Calculations on Pb substituting for In in YInO3 in P63cm (1 in 6) with DFT-r2SCAN yield an energy of substitution of 2.7 eV.